First-principles data

We ran DFT (r2SCAN) on C_B-doped cubic BN (F-43m) at 1.56% B-site occupancy (1.3×10^21 cm^-3) (periodic array of neutral dopants, at the undoped r2SCAN lattice, a competing form, site symmetry -43m) (remark: not checked against measurements) and found that its relative energy ΔE with respect to the lowest-energy configuration of site symmetry 3m is 0.45 eV, its average distance from C to its nearest neighbors is 1.510 Å and its displacement of the C atom from its ideal lattice site is 0.00 Å. When a single Mg adatom on the uncovered anatase TiO₂(101) surface is calculated with r2SCAN+rVV10 (remark: this method missed its lab check on metal adatoms; the adatom is metastable, as it's lower once it enters or rearranges the surface; it lies within the top layers, so is no ordinary adatom), the adsorption energy referenced to the isolated gas-phase atom (negative if bound) is -3.194 eV. When a Si atom (bonded to 2 Si and 2 Ti of the surface) of reacted SiCl2 (split into Si (on Si and Ti) and 2 × Cl (on Ti)) on clean C54-TiSi₂(001) (θ = 0.64 nm⁻²) is calculated with r2SCAN ΔSCF on r2SCAN+rVV10 geometries (remark: not checked against measurements; the thin slab distorts; the surface is metastable, as it has a lower form; other products may be lower), the XPS chemical shift of Si 2p3/2 vs. Si bonded to 2 Cl in SiCl₂(g) (adsorbate-free surface work function added) is -7.25 eV, the initial-state Si 2p3/2 binding energy shift (vs. Si bound to 2 Cl in gaseous SiCl₂, work function of the adsorbate-free surface added) is -3.28 eV and the final-state (FS) term of the Si 2p3/2 CLS (ref. Si bound to 2 Cl in SiCl₂ gas, adsorbate-free surface WF added) is -3.97 eV. We ran r2SCAN on r2SCAN+rVV10 geometries on the reaction Si-O + CH3OH → Si-OCH3 + H-O of one molecule with one Si-O bond in hybrid organosilica glass (SiCOH) with CH₂ substituted for one in four bridging oxygens (simulation cell Si₃₂C₁₆O₄₈H₃₂) (one bond chosen as representative, 1.62 Å long, coordination 4 O at the attacked Si and 2 Si at the leaving O, angle at that O 128°) (remark: barely checked against measurements; the glass is a bond-switching model; probably about 0.2 eV too low, to judge by coupled cluster on molecules) and found that its TS energy (relative to the isolated molecule and bare glass) is 2.05 eV and its activation energy relative to the molecule's lowest-energy state next to the bond is 2.29 eV. We ran PBEsol on HSE06 geometries on the Zr_Hf–Ba_Hf complex in monoclinic hafnia in P2₁/c, no. 14 (charge -1, spin 1/2, about C1 symmetry, nucleus: Zr with 7 O at 1.93 to 2.28 Å, part of the defect, 4.68 Å from the atom with the most spin) (remark: this charge is never the stable one; the isotropic part is numerically unsure by about 3 MHz; the isotropic part lacks core polarization) and found that its isotropic ⁹¹Zr HFCC is 0.34 MHz. When a Ga atom (with a share of the trapped electrons; neighbours O at 1.86, 1.90 and 1.98 Å; nearest metal Ga at 2.37 Å; 1.72 Å from the defect) at an O vacancy holding one H (charge -1; as H on metal; the missing O was bonded to 3 Ga; nearest metals Ga at 1.7 Å, Ga at 1.7 Å, Ga at 1.7 Å, Ga at 3.5 Å and Ga at 3.7 Å) in amorphous In-Ga-Zn oxide (In:Ga:Zn = 1:4:1) is calculated with DFT (r2SCAN) (remark: not checked against measurements; a learned potential made the glass; metals trap two of the electrons, and in HSE06 such forms are almost never as stable as charge +1; without the cell's charged background, about 0.2 eV higher per unit of positive charge; with the core hole its sign may differ), the Ga 1s binding energy shift without final-state effects, relative to the Ga average in the defect-free film is -0.39 eV and the initial-state gallium 1s core-electron binding energy minus that of the same atom without the defect is -0.16 eV. When the (CH₃)₃CN-elimination step of adsorbed Mo((CH₃)₃CN)2(N(CH₃)₂)2 on Mo(110) at an B areal density of 24.0 nm⁻², yielding Mo((CH₃)₃CN)(N(CH₃)₂)2* and (CH₃)₃CN* (lateral cell area: 1.75 nm²) is calculated with r2SCAN+rVV10//rev-vdW-DF2 (remark: the same calculation in rev-vdW-DF2 missed its lab check on clean surfaces' barriers; the saddle has no imaginary mode on a rigid slab; the surface itself rearranges; the search may have missed a lower arrangement of the layer; DFT didn't follow the whole path), the ETS − EIS, with the adsorbed reactant as initial state is 1.36 eV. When the surface reaction Ir(acac)3(ads) → Ir(acac)2(ads) + acac(ads) on Ir(211) at an initial B coverage of 2.2 nm⁻² (1.82 nm² cell, acac: acetylacetonate) is calculated with r2SCAN+rVV10//rev-vdW-DF2 (remark: the same calculation in rev-vdW-DF2 missed its lab check on clean surfaces' barriers; DFT didn't follow the whole path; the clean surface's value is doubtful), the ΔΔE_TS (covered − clean, each vs. gas phase) is -0.18 eV. When ZnO:Cd (8.33 cat%), layered hexagonal structure with the layers fixed flat (εxx = εyy = +2% referred to the wurtzite phase's (0001) plane, one SQS realization, Zn₄₄Cd₄O₄₈) is calculated with HSE06 on r2SCAN+rVV10 geometries (remark: not checked against measurements), the energy relative to the wurtzite film is 185.6 meV per formula unit. When an O atom (bonded to 3 In; to 4 In without the defect; 2.61 Å from the defect) at an O vacancy (charge +2; the missing O was bonded to 4 In; nearest metals In at 2.3 Å, In at 2.4 Å, In at 2.5 Å, In at 2.8 Å and Zn at 3.4 Å) in amorphous In-Zn oxide (In:Zn = 2:1) is calculated with DFT (r2SCAN) (remark: not checked against measurements; a learned potential made the glass; without the cell's charged background, about 0.2 eV higher per unit of positive charge; with the core hole its sign may differ), the O 1s binding energy shift without final-state effects, relative to the O average in the defect-free film is -0.53 eV and the initial-state oxygen 1s core-electron binding energy minus that of the same atom without the defect is 0.06 eV. We ran hybrid DFT (HSE06) on W on Ge's site in diamond-cubic Ge in Fd-3m (at the measured lattice, charge -1, spin 1/2, about D2d symmetry, nucleus: Ge with 4 Ge at 2.44 to 2.46 Å, 4.01 Å from the atom with the most spin, mean of 8 alike) (remark: the isotropic part lacks core polarization) and found that its ⁷³Ge hyperfine principal value A1 (ordered by increasing magnitude) is -0.76 MHz, its ⁷³Ge principal hyperfine coupling constant of intermediate magnitude is -0.81 MHz and its ⁷³Ge principal hyperfine coupling constant (largest in magnitude) is -1.31 MHz. We ran hybrid DFT (HSE06) on La_Si near the SiO₂/Si₃N₄ interface (d = 1.8 Å from interface 2 into a-SiO₂, first shell 1 N / 3 O) (remark: one site in one model; shallow levels aren't counted) and found that its stable charge state at the VBM of amorphous Si₃N₄ is 0.00 e and its stable defect charge for the Fermi level at the bottom of the conduction band of amorphous Si₃N₄ is -1 e. We ran r2SCAN on HSE06 geometries on the B_Mg–B_Mg complex in magnesia (charge -1, spin 1/2, about C2v symmetry, nucleus: O with 5 Mg at 1.91 to 2.06 Å, 2.54 Å from the atom with the most spin, mean of 2 alike) (remark: in a test radical the isotropic part was over 25% off the all-electron value) and found that its a_iso(¹⁷O) is -107 MHz and its ¹⁷O anisotropic HFCC A_aniso (A∥ = A_iso + 2A_aniso) is -12.8 MHz. When (0001)-oriented wurtzite Al₀.₆₇Sc₀.₃₃N between short-circuited titanium-terminated TiN(111) electrodes (N = 8 cation planes, zigzag-chain ordered alloy, rock-salt TiN electrodes strained to the film, abrupt, single domain, Ta monolayer in place of the first-plane electrode metal at the top interface, polarization pointing toward the bottom interface) is calculated with r2SCAN+rVV10 (remark: not checked against measurements; the electrode is strained by up to 5.6%; an electrode reconstructed), the out-of-plane polarization change ΔPz from the layered hexagonal phase to the film-center structure at zero field is 112.2 μC/cm2, the electric displacement at the centre of the film is 115.1 μC/cm2 and the relative change in out-of-plane lattice spacing from bulk to film center at the same in-plane lattice is 0.8 %. We ran rev-vdW-DF2 on the band of the symmetric Si-C stretch of CH3 bonded to Si (mixed with the symmetric Si-O stretch of O bonded to two Si; one mode per cell) at the reacting site before the step O-SiMe3* + HfCl4 → O-HfCl3* + SiMe3Cl (earlier: SiMe3(NMe2) binds at O-H and loses NMe2 as HNMe2) on Q³ α-cristobalite SiO₂(101) surface (4.9 SiOH nm⁻²) (A_cell = 1.6 nm²) (remark: such values missed their lab check in r2SCAN+rVV10; less sure, as it couples to atoms that were held) and found that its vibrational frequency in the harmonic approximation is 579 cm⁻¹. We ran HISS on Pt on C's site in C in Fd-3m (net spin 3 μB at charge -1 and 2 μB at charge -2) (remark: such values missed their lab check) and found that its vertical photoionization energy for electron emission from charge state -2 is 0.49 eV, its classical (Franck-Condon) emission energy for radiative hole capture at charge -2 is 5.53 eV and its vertical hole photoionization energy of the defect in charge state -1 is 5.98 eV.